According to the learned potential PET-MAD, at its own relaxed structure and not DFT's, AuNTh [P4/nmm, no. 129] has a mean atomic volume of the MLFF-optimized structure of 20.86 Å^3/atom, a MLIP formation energy (MLIP-relaxed structures) of -1.411 eV atom⁻¹ and a ΔE_MLIP vs. competing phases (all phases MLIP-relaxed) of 2 meV/atom.
According to the learned potential PET-MAD, at its own relaxed structure and not DFT's, GaGePt [F-43m, no. 216] has a mean atomic volume of the MLFF-optimized structure of 17.59 Å^3/atom, a MLIP formation energy (MLIP-relaxed structures) of -0.476 eV atom⁻¹ and a ΔE_MLIP vs. competing phases (all phases MLIP-relaxed) of 11 meV/atom.
At the the learned potential PET-MAD, at its own relaxed structure and not DFT's level, Cd2La5Sr [P4/mmm, no. 123] shows a mean atomic volume of the MLFF-optimized structure of 33.65 Å^3/atom, a MLIP formation energy (MLIP-relaxed structures) of -0.168 eV atom⁻¹ and a ΔE_MLIP vs. competing phases (all phases MLIP-relaxed) of 15 meV/atom.
According to the learned potential PET-MAD, at its own relaxed structure and not DFT's, CsI2La2Zn4 [I4/mmm, no. 139] has a mean atomic volume of the MLFF-optimized structure of 28.63 Å^3/atom, a MLIP formation energy (MLIP-relaxed structures) of -0.825 eV atom⁻¹ and a ΔE_MLIP vs. competing phases (all phases MLIP-relaxed) of 114 meV/atom.
At the the learned potential PET-MAD, at its own relaxed structure and not DFT's level, PtTe2Y2 [R-3m, no. 166] shows a mean atomic volume of the MLFF-optimized structure of 31.53 Å^3/atom, a MLIP formation energy (MLIP-relaxed structures) of -1.268 eV atom⁻¹ and a ΔE_MLIP vs. competing phases (all phases MLIP-relaxed) of 307 meV/atom.
At the the learned potential PET-OMATPES, at its own relaxed structure and not DFT's level, NaVSb2 [P-6m2] shows a mean atomic volume of the MLFF-optimized structure of 24.02 Å^3/atom, a MLIP formation energy (MLIP-relaxed structures) of -0.293 eV atom⁻¹ and a ΔE_MLIP vs. competing phases (all phases MLIP-relaxed) of 41 meV/atom.
According to the learned potential PET-MAD, at its own relaxed structure and not DFT's, RhH2 [R-3m] has a mean atomic volume of the MLFF-optimized structure of 6.84 Å^3/atom, a MLIP formation energy (MLIP-relaxed structures) of 0.080 eV atom⁻¹ and a ΔE_MLIP vs. competing phases (all phases MLIP-relaxed) of 80 meV/atom.
At the the learned potential PET-OMATPES, at its own relaxed structure and not DFT's level, TiNiB [Cmcm] shows a mean atomic volume of the MLFF-optimized structure of 10.41 Å^3/atom, a MLIP formation energy (MLIP-relaxed structures) of -0.709 eV atom⁻¹ and a ΔE_MLIP vs. competing phases (all phases MLIP-relaxed) of 69 meV/atom.
At the the learned potential PET-MAD, at its own relaxed structure and not DFT's level, AcBF6 [P1, no. 1] shows a mean atomic volume of the MLFF-optimized structure of 15.85 Å^3/atom, a MLIP formation energy (MLIP-relaxed structures) of -3.797 eV atom⁻¹ and a ΔE_MLIP vs. competing phases (all phases MLIP-relaxed) of 66 meV/atom.
According to the learned potential PET-MAD, at its own relaxed structure and not DFT's, Al2Pd2Sr [I4/mmm, no. 139] has a mean atomic volume of the MLFF-optimized structure of 20.56 Å^3/atom, a MLIP formation energy (MLIP-relaxed structures) of -0.740 eV atom⁻¹ and a ΔE_MLIP vs. competing phases (all phases MLIP-relaxed) of 49 meV/atom.
According to the learned potential PET-MAD, at its own relaxed structure and not DFT's, ScS2 [Pa-3] has a mean atomic volume of the MLFF-optimized structure of 19.88 Å^3/atom, a MLIP formation energy (MLIP-relaxed structures) of -1.469 eV atom⁻¹ and a ΔE_MLIP vs. competing phases (all phases MLIP-relaxed) of 368 meV/atom.
According to the learned potential PET-OMATPES, at its own relaxed structure and not DFT's, KNi3S2Tl [R-3m, no. 166] has a mean atomic volume of the MLFF-optimized structure of 21.01 Å^3/atom, a MLIP formation energy (MLIP-relaxed structures) of -0.511 eV atom⁻¹ and a ΔE_MLIP vs. competing phases (all phases MLIP-relaxed) of 60 meV/atom.
According to the learned potential PET-MAD, at its own relaxed structure and not DFT's, Hf2Zr2TeSe [P-6m2] has a mean atomic volume of the MLFF-optimized structure of 22.81 Å^3/atom, a MLIP formation energy (MLIP-relaxed structures) of -0.770 eV atom⁻¹ and a ΔE_MLIP vs. competing phases (all phases MLIP-relaxed) of 107 meV/atom.
According to the learned potential PET-MAD, at its own relaxed structure and not DFT's, AsSSb2Th2 [P4mm, no. 99] has a mean atomic volume of the MLFF-optimized structure of 25.65 Å^3/atom, a MLIP formation energy (MLIP-relaxed structures) of -1.403 eV atom⁻¹ and a ΔE_MLIP vs. competing phases (all phases MLIP-relaxed) of -1 meV/atom.
According to the learned potential PET-MAD, at its own relaxed structure and not DFT's, P4SrZn2 [I4/mmm, no. 139] has a mean atomic volume of the MLFF-optimized structure of 20.69 Å^3/atom, a MLIP formation energy (MLIP-relaxed structures) of -0.322 eV atom⁻¹ and a ΔE_MLIP vs. competing phases (all phases MLIP-relaxed) of 341 meV/atom.
At the the learned potential PET-MAD, at its own relaxed structure and not DFT's level, ScTe4Th2 [C2/m, no. 12] shows a mean atomic volume of the MLFF-optimized structure of 32.40 Å^3/atom, a MLIP formation energy (MLIP-relaxed structures) of -1.390 eV atom⁻¹ and a ΔE_MLIP vs. competing phases (all phases MLIP-relaxed) of 32 meV/atom.